{"formula": "rock-salt MgO", "case": "V_O-Ga_Mg pair, charge 0, spin 1/2, about C4v symmetry, nucleus: Mg with 5 O at 2.06 to 2.11 Å, 2.86 Å from the atom with the most spin, mean of 4 alike", "xc": "PBEsol on HSE06 geometries", "remark": "the isotropic part lacks core polarization", "²⁵Mg isotropic hyperfine coupling constant [MHz]": -7.20, "b(²⁵Mg) = (A∥ − a)/2 [MHz]": -0.71}
{"formula": "corundum (Al2O3)", "case": "Y_Al-Mg_Al pair, charge +1, spin 1, about C1 symmetry, nucleus: Mg with 5 O at 1.88 to 2.41 Å, part of the defect, 2.51 Å from the atom with the most spin", "xc": "PBEsol on HSE06 geometries", "remark": "the isotropic part lacks core polarization", "²⁵Mg isotropic hyperfine coupling constant [MHz]": 1.25, "b(²⁵Mg) = (A∥ − a)/2 [MHz]": -0.09}
{"formula": "bixbyite In2O3", "sg": "Ia-3", "case": "Mg on In's site next to interstitial F, charge -1, spin 1/2, on the In site with 6 O at a mean 2.18 Å, about C1 symmetry, nucleus: Mg with 6 O at 2.01 to 2.20 Å, part of the defect, 2.01 Å from the atom with the most spin", "xc": "HSE", "remark": "a lower, rearranged state exists; the isotropic part lacks core polarization", "²⁵Mg isotropic hyperfine coupling constant [MHz]": 3.32, "b(²⁵Mg) = (A∥ − a)/2 [MHz]": -0.36}